DFT results

| Crystal | Case | Method | Remark | Result |
|---|---|---|---|---|
| Cl_Ti substitutional defect at the (011) twin boundary in C54-type TiSi2 | 1 solute atom per 1.13 nm², axes chosen with a < b < c | RPBE | not checked against measurements; the solute relaxes over 1 Å off that site | minimum segregation energy over all sites, relative to a substitutional site in bulk TiSi2 (negative if bound) -1.18 eV |
| Cl substituting for Si at the coincidence interface of C54 TiSi2(001) with Si-terminated 3C-SiC(111) | substituting on the most open Si site, one solute atom per 0.59 nm², matched at 3:7 surface cells, rotated by 10.7°, SiC strained by 1.6% and 1%, with a the shortest axis and c the longest | r2SCAN meta-GGA | not checked against measurements; an idealized interface, with no sites tried inside the SiC | E_seg vs. substitutional solute in bulk TiSi2 (E_seg < 0: segregation favored) -0.74 eV |
| Al occupying an interfacial Ti site in the coherent C54 TiSi2(001)/O-terminated α-quartz SiO2(0001) heterostructure | 0.59 nm² per solute atom, 1:1 coincidence of surface unit cells, 0.1° in-plane rotation, strain in SiO2 of -2.9% and -3.4%, a-axis shortest and c-axis longest | r2SCAN meta-GGA | not checked against measurements; an idealized interface, with no sites tried inside the SiO2; the solute relaxes over 1 Å off that site | minimum segregation energy over all sites, relative to a substitutional site in bulk TiSi2 (negative if bound) -2.79 eV |
| S substituting for Si at the coincidence interface of C54 TiSi2(001) with Ti-terminated TiN(111) | 1.38 nm² per solute atom, 7:19 coincidence of surface unit cells, 4.2° in-plane rotation, strain in TiN of -3.1% and -3.6%, a-axis shortest and c-axis longest | r2SCAN meta-GGA | not checked against measurements; an idealized interface, with no sites tried inside the TiN; may not be fully relaxed; the host has moments that may be an artifact; the interface was relaxed in a higher electronic state | minimum segregation energy over all sites, relative to a substitutional site in bulk TiSi2 (negative if bound) -1.29 eV |